Computed values

With r2SCAN+rVV10, we obtain for the reaction Cl* + H* → HCl(g) (recombinative desorption) at neighbouring atoms of two dimers in one row (Si-Cl and Si-H) on otherwise H-saturated Si(001)-2×1 with in-plane strain ε∥ = −1.5% (slab model with a 2.29 nm² lateral cell) a zero-point correction to the reaction energy (to the separated products) of -0.08 eV.